Computed values

compound & symmetry & method & result \\
\hline
Ba$_{3}$Ge$_{6}$O$_{12}$N$_{2}$ & P-3 & r2SCAN & V$_{zz}$ at the Ge nucleus -9.75 ×10²¹ V/m²; asymmetry parameter of the electric field gradient at Ge 0.63; unsigned quadrupole coupling constant (QCC) of Ge 46.2 MHz; highest Ge NQR frequency 7.45 MHz; V$_{zz}$ at the N nucleus -5.71 ×10²¹ V/m²; asymmetry parameter of the electric field gradient at N 0.00 \\
TaPt$_{12}$Al$_{3}$ & P4/mmm & r2SCAN & V$_{zz}$ at the Ta nucleus 0.43 ×10²¹ V/m²; asymmetry parameter of the electric field gradient at Ta 0.00; unsigned quadrupole coupling constant (QCC) of Ta 33.3 MHz; highest Ta NQR frequency 7.14 MHz \\
Hf4NbC5 & I4/m & r2SCAN & V$_{zz}$ at the Hf nucleus 2.33 ×10²¹ V/m²; asymmetry parameter of the electric field gradient at Hf 0.19; unsigned quadrupole coupling constant (QCC) of Hf 190 MHz; highest Hf NQR frequency 40.6 MHz; V$_{zz}$ at the Nb nucleus 2.90 ×10²¹ V/m²; asymmetry parameter of the electric field gradient at Nb 0.00 \\
Am$_{2}$O$_{2}$(SO$_{4}$) & C2/c & r2SCAN & V$_{zz}$ at the S nucleus 0.61 ×10²¹ V/m²; asymmetry parameter of the electric field gradient at S 0.19; unsigned quadrupole coupling constant (QCC) of S 1.03 MHz; highest S NQR frequency 0.518 MHz \\
CaLa$_{2}$Cu$_{2}$Zn$_{2}$Si$_{4}$ & Immm & r2SCAN & V$_{zz}$ at the Ca nucleus 0.71 ×10²¹ V/m²; asymmetry parameter of the electric field gradient at Ca 0.74; unsigned quadrupole coupling constant (QCC) of Ca 0.699 MHz; highest Ca NQR frequency 0.141 MHz; V$_{zz}$ at the La nucleus -5.20 ×10²¹ V/m²; asymmetry parameter of the electric field gradient at La 0.34 \\
NiPdAl & P4/nmm & r2SCAN & V$_{zz}$ at the Ni nucleus 1.70 ×10²¹ V/m²; asymmetry parameter of the electric field gradient at Ni 0.00; unsigned quadrupole coupling constant (QCC) of Ni 6.64 MHz; highest Ni NQR frequency 3.32 MHz; V$_{zz}$ at the Pd nucleus -6.07 ×10²¹ V/m²; asymmetry parameter of the electric field gradient at Pd 0.00 \\
Mg$_{6}$AuIn & P4/mmm & r2SCAN & V$_{zz}$ at the In nucleus 3.07 ×10²¹ V/m²; asymmetry parameter of the electric field gradient at In 0.00; unsigned quadrupole coupling constant (QCC) of In 57.3 MHz; highest In NQR frequency 9.56 MHz \\
Rb$_{2}$IrTe$_{3}$O$_{12}$ & C2/m & r2SCAN & V$_{zz}$ at the Rb nucleus 0.82 ×10²¹ V/m²; asymmetry parameter of the electric field gradient at Rb 0.36; unsigned quadrupole coupling constant (QCC) of Rb 2.63 MHz; highest Rb NQR frequency 1.35 MHz \\
Sr$_{2}$PdIn$_{6}$ & P-3m1 & r2SCAN & V$_{zz}$ at the Sr nucleus 2.10 ×10²¹ V/m²; asymmetry parameter of the electric field gradient at Sr 0.00; unsigned quadrupole coupling constant (QCC) of Sr 15.5 MHz; highest Sr NQR frequency 2.58 MHz; V$_{zz}$ at the In nucleus -6.10 ×10²¹ V/m²; asymmetry parameter of the electric field gradient at In 0.57 \\
CsPF$_{6}$ (cesium hexafluorophosphate) & R-3m & r2SCAN & V$_{zz}$ at the F nucleus 18.9 ×10²¹ V/m²; asymmetry parameter of the electric field gradient at F 0.03 \\
GdSb3O9 & P21/m & r2SCAN & V$_{zz}$ at the Gd nucleus 9.68 ×10²¹ V/m²; asymmetry parameter of the electric field gradient at Gd 0.71; unsigned quadrupole coupling constant (QCC) of Gd 297 MHz; highest Gd NQR frequency 161 MHz \\
Hf4Cu2AsP & Pm & r2SCAN & V$_{zz}$ at the As nucleus 3.23 ×10²¹ V/m²; asymmetry parameter of the electric field gradient at As 0.13; unsigned quadrupole coupling constant (QCC) of As 24.3 MHz; highest As NQR frequency 12.2 MHz; V$_{zz}$ at the P nucleus 1.34 ×10²¹ V/m²; asymmetry parameter of the electric field gradient at P 0.50 \\
MgRh3B & Pm-3m & r2SCAN & V$_{zz}$ at the Mg nucleus 0.00 ×10²¹ V/m²; V$_{zz}$ at the Rh nucleus -6.03 ×10²¹ V/m²; asymmetry parameter of the electric field gradient at Rh 0.00; V$_{zz}$ at the B nucleus 0.00 ×10²¹ V/m² \\
CaRhF6 & R-3 & r2SCAN & V$_{zz}$ at the Ca nucleus -0.54 ×10²¹ V/m²; asymmetry parameter of the electric field gradient at Ca 0.00; unsigned quadrupole coupling constant (QCC) of Ca 0.536 MHz; highest Ca NQR frequency 0.115 MHz; V$_{zz}$ at the Rh nucleus 24.3 ×10²¹ V/m²; asymmetry parameter of the electric field gradient at Rh 0.00 \\
Sr$_{2}$ThHfP$_{4}$ & P2/m & r2SCAN+rVV10 & V$_{zz}$ at the Th nucleus 5.87 ×10²¹ V/m²; asymmetry parameter of the electric field gradient at Th 0.27; unsigned quadrupole coupling constant (QCC) of Th 442 MHz; highest Th NQR frequency 131 MHz; V$_{zz}$ at the Hf nucleus -5.43 ×10²¹ V/m²; asymmetry parameter of the electric field gradient at Hf 0.14 \\
YNbB$_{4}$ & Immm & r2SCAN & V$_{zz}$ at the Y nucleus -3.26 ×10²¹ V/m²; asymmetry parameter of the electric field gradient at Y 0.73; V$_{zz}$ at the Nb nucleus 4.85 ×10²¹ V/m²; asymmetry parameter of the electric field gradient at Nb 0.02; unsigned quadrupole coupling constant (QCC) of Nb 37.5 MHz; highest Nb NQR frequency 6.25 MHz \\